PBEsol on r2SCAN+rVV10 geometries run on free-standing Hf₀.₅Zr₀.₅O₂ slab (parent phase: monoclinic P21/c, orientation: (100), cation layers: 6), interleaved Hf and Zr atomic planes, adsorbate-free (remark: not checked against measurements) finished: surface energy (mean of both faces) = 1.70 J/m2, energy relative to the bulk monoclinic (P21/c) phase = 484.4 meV per cation, magnitude of the difference between its faces' vacuum levels = 0.00 eV
LDA on r2SCAN+rVV10 geometries run on a free-standing (001) film of 12 cation layers cut from monoclinic (P21/c) ZrO2, bare (remark: not checked against measurements) finished: surface energy (mean of both faces) = 1.84 J/m2, energy relative to the bulk monoclinic (P21/c) phase = 257.1 meV per cation, magnitude of the difference between its faces' vacuum levels = 0.00 eV